DFT results

Compound  Space group  experiment  Functional  E_form [eV atom⁻¹]
MnFeNi6  P-6m2  -  r2SCAN meta-GGA  -0.14
Li2Ga3AlAs2Te4  Cm, monoclinic  -  r2SCAN+rVV10  -0.55
NdSi3O  P-3m1  -  r2SCAN+rVV10  -1.35
Hf2V2O9 (hafnium vanadium oxide)  Cmce, orthorhombic  -  r2SCAN+U  -3.05
Sr2PaP3 (strontium protactinium phosphide)  Fddd, orthorhombic  -  r2SCAN+rVV10  -1.40
aluminum vanadate  P2/c, monoclinic  -  r2SCAN meta-GGA  -2.79
ScPt3Ga6 intermetallic  P6_3/mcm, hexagonal  -  r2SCAN meta-GGA  -0.58
scandium oxysulfide  P6_3/mmc, hexagonal  formation enthalpy = -1828 kJ/mol (hexagonal, 298 K)  r2SCAN meta-GGA  -3.34
TiBe2C2  P-3m1  -  optB86b-vdW  -0.55
Mg2BeTa6O11  P3m1  -  r2SCAN meta-GGA  -2.61
BaC3F  P-3m1, trigonal  -  r2SCAN meta-GGA  -1.31
Sc2NF3  R-3m, rhombohedral  -  r2SCAN meta-GGA  -3.33
HgZnSiSe4  I-4, tetragonal  -  r2SCAN+rVV10  -0.52
TlAuS2 (thallium gold sulfide)  I-42d, tetragonal  -  optB86b-vdW  0.00
MgRhB (magnesium rhodium boride)  Pnma, orthorhombic  -  r2SCAN meta-GGA  -0.38
Li7AlGe2P6  P1, triclinic  -  r2SCANh  -0.59